Computed values

o-HfO₂ (Pca2₁, polar), (011)-oriented film under -2% epitaxial (biaxial) strain, coherent switching by the shift-across (SA) path through Pbcm
functional: r2SCAN+rVV10
anion switching displacement relative to the cations (mean): 0.664 Å
effective charge per anion over the polarisation reversal path: -2.02 e

ScPt2Si (space group Cmcm), r2SCAN structure, axes a < c < b
functional: HSE06 + Boltzmann transport with a constant mean free path
remark: not checked against measurements
transverse orbital magnetoresistance Δρ/ρ at Bλ = 100 T nm (averaged over three axes): 0.69 %
transverse orbital magnetoresistance Δρ/ρ at Bλ = 1000 T nm (averaged over three axes): 25 %
longitudinal orbital magnetoresistance Δρ/ρ at Bℓ = 100 T nm, averaged over three axes: 0.25 %
longitudinal orbital magnetoresistance Δρ/ρ at Bℓ = 1000 T nm, averaged over three axes: 6.6 %

ZnF₂(110) slab with one more ZnF₂ unit, reaction Zn(acac)* + F* + Hacac(g) → Zn(acac)2* + HF(g) at the added Zn atom (originally bonded to 5 F), periodic surface cell, 1.65 nm² in area
functional: ωB97M-V//r2SCAN+rVV10
remark: not checked against measurements
ΔE_uptake of the ligand: -0.57 eV

NiTe (space group R3̄m), r²SCAN geometry
functional: PBEsol + Boltzmann transport with a constant mean free path
remark: the same calculation in r2SCAN missed its lab check; without dispersion, so weakly bound layers or chains may lie too far apart
normal Hall coefficient at 295 K (low field along a, negative for n-type conduction): 1.34 ×10⁻¹⁰ m³/C
normal Hall coefficient at 295 K in a weak magnetic field parallel to c (negative for n-type conduction): 2.34 ×10⁻¹⁰ m³/C
low-field ordinary Hall constant at 295 K, averaged over field directions (positive if hole-like): 1.67 ×10⁻¹⁰ m³/C

reaction of [Pb(H₂O)₆]²⁺ with C₃H₄N₂ in water to give [Pb(C₃H₄N₂)(H₂O)₄]²⁺ and 2 H₂O, ligand, in any protonation state: pyrazole
functional: LC-ωPBE-D3(BJ)/SMD//B3LYP-D4 with no outer waters
remark: the same calculation in ωB97M-V/SMD missed its lab check; the method's mean absolute error on like measurements is 8.8 log units
log10 K_assoc at T = 25 °C: 1.4

N(CH₃)₂* → CH₃NCH₂* + H* on Si-terminated C54-TiSi₂(111) (8.8 preadsorbed Si/nm²), slab area 1.36 × 10⁻¹⁴ cm² per cell
functional: r2SCAN+rVV10//rev-vdW-DF2
remark: the same calculation in rev-vdW-DF2 missed its lab check on clean surfaces' barriers
activation barrier relative to the adsorbed reactant: 1.47 eV
reverse activation barrier from the separately adsorbed products: 1.23 eV
change in apparent activation energy relative to the clean surface, both measured from the gas phase: 0.27 eV

a-InGaZnO (In:Ga:Zn = 5:1:3), In atom (neighbours O at 2.08, 2.09, 2.15 and 2.32 Å; nearest metal Zn at 3.01 Å; 2.03 Å from the defect) with the most spin in its sphere at an O vacancy (charge +1; the missing O was bonded to 4 In; nearest metals In at 2.0 Å, In at 2.4 Å, In at 2.6 Å, In at 2.6 Å and Zn at 3.3 Å)
functional: LAK on r2SCAN geometries
remark: a learned potential made the glass; it may ionize in a larger cell
s-orbital spin population in the atom's PAW sphere: 0.125 electrons
p contribution to the atom's net spin in its projector augmented-wave (PAW) sphere: 0.080 electrons
l = 2 spin population in the atom's PAW augmentation sphere: 0.003 electrons

reaction Ti(C2H4)CpCl2* → TiCpCl2* + C2H4* on Al-terminated Al3Ti(110)
functional: r2SCAN+rVV10//rev-vdW-DF2
remark: the same calculation in rev-vdW-DF2 missed its lab check
activation barrier relative to the adsorbed reactant: 0.40 eV

TiSi (space group Pnma), suspended (001)-oriented film, 0.5 nm in thickness,, 8-atomic-layer slab, Si/Ti-terminated on both sides with an as-cut spacing of 1.13 Å to the next Si/Ti layer, transport along [010] at 300 K, projected onto atomic spheres
functional: r2SCAN meta-GGA
fraction of the ballistic conductance carried by layer 1 from the top (Ti): 24.3 %
fraction of the ballistic conductance carried by layer 2 from the top (Si): 1.8 %
fraction of the ballistic conductance carried by layer 3 from the top (Si): 1.9 %
fraction of the ballistic conductance carried by layer 4 from the top (Ti): 22.0 %

zinc blende GaN co-doped with 16.7% Zn and 16.7% Ti on the cation sites, fully relaxed, single Ga₃₂Zn₈Ti₈N₄₈ SQS
functional: GGA-PBEsol
remark: not checked against measurements
unit-cell dimension a: 4.523 Å

V_O in amorphous In-Ga-Zn-O (In:Ga:Zn = 2:1:2 at. ratio), sample #7 (161 atoms), Fermi level at the CBM, relative to ½O₂
functional: HISS
remark: a learned potential made the glass; not checked against measurements; corrected for the glass's own relaxation
lowest defect formation energy over all sites, charge state +2: 3.14 eV

freestanding (1̄11)-oriented monoclinic ZrO₂ (P21/c) thin film with a thickness of 5 cation layers, with 3 adsorbed NH₃ per face in a 44 Å² surface unit cell
functional: one-shot HSE06 on r2SCAN+rVV10 orbitals and geometries
remark: not checked against measurements; sensitive to the arrangement of H
change in ionization potential relative to the bare film (from the bulk VBM, averaged over both surfaces): -2.54 eV

B₁₃C₂ (space group R3̄m)
functional: optB88-vdW//rev-vdW-DF2
remark: not checked against measurements
enthalpy of formation at 298 K (harmonic approximation): -0.104 eV atom⁻¹

reaction H₂O* + Cl* → HCl* + OH* on Al-terminated γ-TiAl(110)
functional: rev-vdW-DF2
remark: this method missed its lab check; a lower minimum lies just before the saddle
energy barrier measured from the isolated adsorbed reactants: 0.50 eV

aqueous conversion of [Cu(NO2)(H2O)3] (tetrahedral, singlet, ligand bound by 1 N) to [Cu(NO2)(H2O)] (linear, singlet, ligand bound by 1 N), balanced by liquid water; ligand, in any protonation state: nitrite
functional: ωB97M-V/SMD//B3LYP-D4 with 12 explicit outer waters and a learned potential's vibrations
remark: not checked against measurements; unsure by about 10 kJ/mol
standard ΔG at 25 °C: 16.0 kJ mol⁻¹

the reaction Mo(C6H6)(CO)3* → Mo(C6H6)(CO)2* + CO* on Mo(110) precovered with 11.4 O per nm², 1.75 nm² cell
functional: rev-vdW-DF2
remark: this method missed its lab check on clean surfaces' barriers; the layer rearranges into a higher form than its reference, and a lower one may exist; the layer has a lower arrangement that the search missed
activation barrier relative to the adsorbed reactant: 0.35 eV
reverse activation barrier from the separately adsorbed products: 1.43 eV

TiN (space group Fm-3m), in compression along [110], other stresses relaxed
functional: RPBE
remark: not checked against measurements; in r2SCAN an instability sets in before the peak
compressive σ_ideal (Cauchy stress, first peak): 129.1 GPa
engineering compression strain ε_peak corresponding to the peak stress: 25.2 %

one H2O molecule on free-standing graphene with a six-atom hole (one ring) whose 6 rim atoms are replaced by O
functional: r2SCAN+rVV10
zero-point contribution to the permeation TS energy with respect to the isolated gas-phase species: 0.097 eV

AlN (wurtzite), Zn content 16.7% and Hf content 16.7% of cation sites, (0001)-oriented film at +3% biaxial strain, single Al₃₂Zn₈Hf₈N₄₈ special quasirandom structure, monodomain
functional: DFT-LDA
remark: not checked against measurements
piezoelectric modulus e33: 3.32 C/m2
piezoelectric modulus e31: -0.58 C/m2
piezoelectric modulus e15: -0.15 C/m2
piezoelectric modulus e31,f of a laterally clamped film: -2.78 C/m2

neutral O atom interacting with a neutral Ir atom in vacuum, lowest state found, head-on (180° c.m. scattering), c.m. energies
functional: scalar-relativistic MP2
remark: not checked against measurements; lacks spin-orbit coupling, which matters here
distance of closest approach r0 at E = 1 eV: 1.318 Å
distance of closest approach r0 at E = 3 eV: 1.284 Å
distance of closest approach r0 at E = 10 eV: 1.200 Å
distance of closest approach r0 at E = 30 eV: 1.066 Å
distance of closest approach r0 at E = 100 eV: 0.870 Å

bare silicon (001) surface with a 2×1 reconstruction, band of the Sb-H stretch of SbH2 bonded to Si (the lower in wavenumber of 2 such; one mode per cell) at the reacting site after the step SbH3(g) → SbH2* + H* (at the two atoms of one dimer (bare Si and bare Si)), computational cell 2.4 nm² in area
functional: r2SCAN+rVV10
remark: not checked against measurements; this method's intensities are noisy on Si and Ge, and weak ones by twofold or more; the product may have lower forms
surface-normal component of the infrared intensity per cell: 1.1 km/mol

low-density a-InGaZnO₄ model with ρ = 5.24 g·cm⁻³, O atom (neighbours Ga at 1.83 Å (which has 4 O), Ga at 1.89 Å (4 O), Zn at 1.94 Å (4 O)), pristine, quenched model 4
functional: r2SCAN ΔSCF
remark: not checked against measurements; a learned potential made the glass
O 1s core-level binding energy shift relative to the O average in the defect-free film: 0.08 eV

aqueous oxidation of the Si-H bond of Si(SiH3)(CH3)(OH)-H (a cluster model of silicon with carbon) by HO2⁻, 1 M etchant, +3 explicit H2O, multi-step oxidation
functional: LC-ωPBE-D3(BJ)/SMD//B3LYP-D4
remark: this method missed its lab check
Gibbs energy change ΔG for forming the prereaction complex from the separated reactants at 25 °C: -5.1 kJ mol⁻¹
G(adduct intermediate) − G(separated reactants) at 25 °C: 19.1 kJ mol⁻¹
Gibbs free energy of TS2 (H–O formation, Si–H and O–O cleavage, H transfer) relative to the separated reactants at 25 °C: 85.6 kJ mol⁻¹
relative Gibbs energy of the post-reaction complex (25 °C, separated reactants as zero): -437.2 kJ mol⁻¹

amorphous indium gallium oxide with an atomic In:Ga ratio of 3:1, In atom (bonded to 6 O at 2.07 to 2.43 Å), pristine, quenched model 2
functional: LAK on r2SCAN geometries
remark: such values missed their lab check, which had only other elements; a learned potential made the glass; the sign means little, as η is near 1
indium-115 quadrupolar coupling C_Q: -177 MHz